Computed values

oxygen vacancy near the a-Al2O3/a-SiO2 interface, a-SiO2 side, 1.7 Å from interface 1, site with 2 Si nearest neighbors
functional: HSE06 hybrid DFT
remark: one site in one model; shallow levels aren't counted
lowest-formation-energy charge state with the Fermi level at the valence band edge of amorphous Al2O3: 2 e
most stable charge state when E_F lies at the CBM of a-Al2O3: 0.00 e